{"compound": "Sr4SeO3", "space_group": "Pm-3m", "method": "WC", "remark": "doubtful: the cell and its end members may not have kept one structure", "excess enthalpy over a mechanical mixture of Fm-3m SrO and Fm-3m SrSe [meV/atom]": 333.7}
{"compound": "OSe3Sr4", "space_group": "Pm-3m", "method": "DFT-PBE", "remark": "doubtful: the cell and its end members may not have kept one structure", "excess enthalpy over a mechanical mixture of Fm-3m SrO and Fm-3m SrSe [meV/atom]": 213.7}